First-principles data

Within Stillinger-Weber (force field), Zn3SeTe2 (#21) is found to have a V/N of 26 Å³/atom.

Pb3Hf2TiO9 (#156) was studied in PBE+U, where its V/N equals 14 Å³/atom.